DFT results

Q: What does DFT (r2SCAN) give for orthorhombic Y4PtSn8 (Pmm2)?
A: The mean Bader basin volume (Y) is 17.3 Å³, the mean Bader basin volume (Pt) is 26.6 Å³ and the mean Bader basin volume (Sn) is 29.7 Å³.

Q: What does DFT (r2SCAN) give for monoclinic AgPd(SO4)2 (C2/m)?
A: The mean Bader basin volume (Ag) is 18.7 Å³, the mean Bader basin volume (Pd) is 12.7 Å³, the mean Bader basin volume (S) is 3.7 Å³ and the mean Bader basin volume (O) is 14.2 Å³.

Q: What does DFT (r2SCAN) give for TiCu3Zn9 (C2/m)?
A: The mean Bader basin volume (Ti) is 12.8 Å³, the mean Bader basin volume (Cu) is 12.9 Å³ and the mean Bader basin volume (Zn) is 14.0 Å³.

Task: estimate the DFT (r2SCAN) result for hexagonal Zr4C3P (P63/mmc).
Answer: mean Bader basin volume (Zr) 12.0 Å³, mean Bader basin volume (C) 15.1 Å³ and mean Bader basin volume (P) 21.8 Å³

Q: What does DFT (r2SCAN) give for tetragonal CaY2In3 (P4/mmm)?
A: The mean Bader basin volume (Ca) is 15.2 Å³, the mean Bader basin volume (Y) is 18.7 Å³ and the mean Bader basin volume (In) is 36.4 Å³.

Q: What does DFT (r2SCAN) give for monoclinic Na3Ca(CO3)(PO4) (P21/m)?
A: The mean Bader basin volume (Na) is 8.7 Å³, the mean Bader basin volume (Ca) is 11.8 Å³, the mean Bader basin volume (C) is 3.7 Å³, the mean Bader basin volume (P) is 2.8 Å³ and the mean Bader basin volume (O) is 16.9 Å³.

Task: estimate the DFT (r2SCAN) result for BaPd2In2Ga (P4/mmm).
Answer: mean Bader basin volume (Ba) 29.1 Å³, mean Bader basin volume (Pd) 22.9 Å³, mean Bader basin volume (In) 27.8 Å³ and mean Bader basin volume (Ga) 15.6 Å³

Task: estimate the DFT (r2SCAN) result for orthorhombic VMoAl (Cmcm).
Answer: mean Bader basin volume (V) 11.5 Å³, mean Bader basin volume (Mo) 20.3 Å³ and mean Bader basin volume (Al) 11.8 Å³

Q: What does DFT (r2SCAN) give for tetragonal Au2CuIn (I-4m2)?
A: The mean Bader basin volume (Au) is 19.8 Å³, the mean Bader basin volume (Cu) is 12.7 Å³ and the mean Bader basin volume (In) is 15.4 Å³.

Q: What does r2SCAN+rVV10 give for tetragonal Cs3PaS8 (I-42m)?
A: The mean Bader basin volume (Cs) is 37.9 Å³, the mean Bader basin volume (Pa) is 18.3 Å³ and the mean Bader basin volume (S) is 31.0 Å³.

Task: estimate the DFT (r2SCAN) result for rhombohedral ScZrMnNi3 (R3m).
Answer: mean Bader basin volume (Sc) 10.8 Å³, mean Bader basin volume (Zr) 14.8 Å³, mean Bader basin volume (Mn) 13.8 Å³ and mean Bader basin volume (Ni) 15.4 Å³

Task: estimate the DFT (r2SCAN) result for monoclinic Cr4Mn2Zn3N3 (C2/c).
Answer: mean Bader basin volume (Cr) 10.3 Å³, mean Bader basin volume (Mn) 10.9 Å³, mean Bader basin volume (Zn) 16.0 Å³ and mean Bader basin volume (N) 9.5 Å³

Task: estimate the DFT (r2SCAN) result for orthorhombic Pa3WN7 (C2221).
Answer: mean Bader basin volume (Pa) 16.1 Å³, mean Bader basin volume (W) 10.2 Å³ and mean Bader basin volume (N) 13.0 Å³

Q: What does DFT (r2SCAN) give for tetragonal ZrIn2Al (P4/mmm)?
A: The mean Bader basin volume (Zr) is 17.3 Å³, the mean Bader basin volume (In) is 23.1 Å³ and the mean Bader basin volume (Al) is 18.8 Å³.

Q: What does r2SCAN+rVV10 give for monoclinic KAgHfTe3 (P21/m)?
A: The mean Bader basin volume (K) is 21.7 Å³, the mean Bader basin volume (Ag) is 21.1 Å³, the mean Bader basin volume (Hf) is 15.0 Å³ and the mean Bader basin volume (Te) is 41.3 Å³.

Task: estimate the DFT (r2SCAN) result for tetragonal La3Au2Zn (P4/mmm).
Answer: mean Bader basin volume (La) 23.7 Å³, mean Bader basin volume (Au) 31.2 Å³ and mean Bader basin volume (Zn) 26.6 Å³

Task: estimate the DFT (r2SCAN) result for tetragonal LaAg8Al4 (I4/mmm).
Answer: mean Bader basin volume (La) 21.8 Å³, mean Bader basin volume (Ag) 20.6 Å³ and mean Bader basin volume (Al) 12.3 Å³

Q: What does r2SCAN+rVV10 give for monoclinic Pd2PtTe6 (C2/m)?
A: The mean Bader basin volume (Pd) is 17.8 Å³, the mean Bader basin volume (Pt) is 20.3 Å³ and the mean Bader basin volume (Te) is 30.7 Å³.

Task: estimate the r2SCAN+rVV10 result for orthorhombic GdSeCl (Pmmn).
Answer: mean Bader basin volume (Gd) 17.2 Å³, mean Bader basin volume (Se) 35.7 Å³ and mean Bader basin volume (Cl) 34.0 Å³

Task: estimate the DFT (r2SCAN) result for monoclinic CoNiSb6 (C2/m).
Answer: mean Bader basin volume (Co) 13.7 Å³, mean Bader basin volume (Ni) 14.1 Å³ and mean Bader basin volume (Sb) 26.8 Å³

Q: What does DFT (r2SCAN) give for monoclinic Ca2MgIr2 (C2/c)?
A: The mean Bader basin volume (Ca) is 14.2 Å³, the mean Bader basin volume (Mg) is 8.0 Å³ and the mean Bader basin volume (Ir) is 36.1 Å³.

Task: estimate the DFT (r2SCAN) result for tetragonal Zr2Si2SeS (P4mm).
Answer: mean Bader basin volume (Zr) 13.2 Å³, mean Bader basin volume (Si) 17.8 Å³, mean Bader basin volume (Se) 23.7 Å³ and mean Bader basin volume (S) 21.9 Å³

Task: estimate the r2SCAN+rVV10 result for triclinic C8H10Cl6Mo2O5S (P-1).
Answer: mean Bader basin volume (Mo) 11.1 Å³, mean Bader basin volume (H) 6.3 Å³, mean Bader basin volume (C) 10.4 Å³, mean Bader basin volume (O) 15.7 Å³, mean Bader basin volume (S) 5.4 Å³ and mean Bader basin volume (Cl) 30.0 Å³

Q: What does r2SCAN+rVV10 give for orthorhombic lanthanum monoxide (LaO) (Fddd)?
A: The mean Bader basin volume (La) is 34.1 Å³ and the mean Bader basin volume (O) is 16.0 Å³.

Q: What does r2SCAN+rVV10 give for tetragonal K3CdBr5 (I4/mcm)?
A: The mean Bader basin volume (K) is 22.1 Å³, the mean Bader basin volume (Cd) is 20.1 Å³ and the mean Bader basin volume (Br) is 40.9 Å³.

Q: What does r2SCAN+U give for triclinic LuFe2O4 (P1)?
A: The mean Bader basin volume (Lu) is 11.9 Å³, the mean Bader basin volume (Fe) is 9.8 Å³ and the mean Bader basin volume (O) is 13.7 Å³.

Task: estimate the DFT (r2SCAN) result for tetragonal LaCoRuGe2 (I-4m2).
Answer: mean Bader basin volume (La) 21.1 Å³, mean Bader basin volume (Co) 14.0 Å³, mean Bader basin volume (Ru) 18.8 Å³ and mean Bader basin volume (Ge) 18.0 Å³

Q: What does DFT (r2SCAN) give for orthorhombic Mg6Ga5Bi (Cmmm)?
A: The mean Bader basin volume (Mg) is 7.1 Å³, the mean Bader basin volume (Ga) is 31.0 Å³ and the mean Bader basin volume (Bi) is 41.3 Å³.

Q: What does r2SCAN+rVV10 give for monoclinic CrAmO6 (C2)?
A: The mean Bader basin volume (Cr) is 7.2 Å³, the mean Bader basin volume (Am) is 14.5 Å³ and the mean Bader basin volume (O) is 14.5 Å³.

Task: estimate the DFT (r2SCAN) result for monoclinic KUBS4 (P21/m).
Answer: mean Bader basin volume (K) 21.6 Å³, mean Bader basin volume (U) 19.2 Å³, mean Bader basin volume (B) 3.8 Å³ and mean Bader basin volume (S) 28.2 Å³

Task: estimate the DFT (r2SCAN) result for Sr6Si2Bi (Immm).
Answer: mean Bader basin volume (Sr) 25.8 Å³, mean Bader basin volume (Si) 41.6 Å³ and mean Bader basin volume (Bi) 68.2 Å³

Q: What does DFT (r2SCAN) give for orthorhombic Sr2AlSn2 (Ibam)?
A: The mean Bader basin volume (Sr) is 22.7 Å³, the mean Bader basin volume (Al) is 15.0 Å³ and the mean Bader basin volume (Sn) is 53.0 Å³.